Simulation summary

w-aluminum nitride, (Be_Al + Zn_Al) complex, q = -1, S = 1/2, approximate Cs symmetry | DFT-HSE06 | summed spin population Σρ(Al): 0.01 electrons | summed spin population Σρ(Be): -0.01 electrons | summed spin population Σρ(N): 0.95 electrons | summed spin population Σρ(Zn): 0.05 electrons
α-aluminium oxide, (C_Al + Zn_Al) complex, defect charge +1, electron spin 1/2, point symmetry ~C1 | r²SCAN on HSE06 geometries | summed spin population Σρ(Al): -0.01 electrons | summed spin population Σρ(C): 0.00 electrons | summed spin population Σρ(O): 0.97 electrons | summed spin population Σρ(Zn): 0.04 electrons